Simulation summary

Calculations on trigonal SnSi$_6$C (space group P3m1, trigonal) (10 GPa) with HSE06 yield a calculated electronic band gap of 0.00 eV.
Calculations on tetragonal Ni$_2$Al (space group I4/mmm, tetragonal) (fixed Pt$_2$Al cell) with r2SCAN yield a ρλ perpendicular to the c-axis of 9.685 10⁻¹⁶ Ω m² and a ρ × λ parallel to the c axis of 9.149 10⁻¹⁶ Ω m².
Calculations on MgTe (space group R-3m) (-2% uniaxial strain along [11-20]) with r2SCAN+D3(BJ) yield a lowest q = 0 optical phonon frequency ν$_{opt}$ (minus sign if imaginary) of 63.27 1/cm.
With HSE06, we obtain for Ta2HfNbC2 (space group P-1) an alloy formation enthalpy from the C2/m parent compounds TaNbC and TaHfC of -2.109 meV/atom.
With r2SCAN, we obtain for tetragonal BeSiP$_2$ (space group I$\bar{4}$2d, tetragonal) a C$_{33}$ of 180.5 GPa, a C$_{44}$ of 93.05 GPa, a Poisson's ratio from the Hill-averaged bulk and shear moduli of 0.194, a longitudinal sound velocity v$_l$ (polycrystalline) of 9.055 km s⁻¹, a shear sound speed (polycrystalline) of 5.577 km s⁻¹ and a Debye temperature from elastic wave velocities of 717.1 K.
Calculations on tetragonal ZrGeSb (space group P4/nmm, tetragonal) (-1% uniaxial strain parallel to [001]) with r2SCAN yield a lowest q = 0 optical phonon frequency ν$_{opt}$ (minus sign if imaginary) of 96.98 1/cm.
With r2SCAN, we obtain for tetragonal TiVGe (space group I4/mmm, tetragonal) a DOS within ~0.2 eV of E$_F$ of 0.522 states/eV per atom.
With HSE06+D3(BJ), we obtain for monoclinic Zr$_2$TaSe$_4$Te$_2$ (space group C2/m, monoclinic) a calculated electronic band gap of 0.00 eV.
Calculations on tetragonal CaZn$_2$Ag$_2$ (space group I4/mmm, tetragonal) with MS-B86bl yield a V/N of 20.4 Å3/atom.
With PBEsol, we obtain for hexagonal VNiSi (space group P6$_3$/mmc, hexagonal) a V/N of 11.7 Å3/atom.
Calculations on orthorhombic ZrAu$_2$Al (space group Immm, orthorhombic) with LDA yield a DOS within ~0.4 eV of E$_F$ of 0.349 states/eV per atom.
Calculations on InGa3P2Sb2 (space group P-4m2) (-2% biaxial strain in the (001) plane) with PBEsol yield a lowest q = 0 optical phonon frequency ν$_{opt}$ (minus sign if imaginary) of 44.63 1/cm.
With vdW-DF2, we obtain for Pd2PtSn (space group P4/mmm) (-1.5% biaxial strain in the (001) plane) (remark: without LO-TO splitting) a highest phonon wavenumber at q = 0 (without LO–TO splitting) of 159 1/cm.
Calculations on rhombohedral ZnSnF$_6$ (space group R$\bar{3}$, rhombohedral) with SCAN (remark: doubtful: it includes the strain energy of another functional's geometry) yield a formation enthalpy of -2.67 eV per atom.
Calculations on Ta2O5 (space group Cmmm) (at 3 GPa) with PET-OMAD-S (machine-learned potential) yield a bulk modulus of 235 GPa.
With HSE06, we obtain for cubic HfTa$_3$CN$_3$ (space group Pm$\bar{3}$m, cubic) a lowest q = 0 optical phonon frequency ν$_{opt}$ (minus sign if imaginary) of 104.0 1/cm.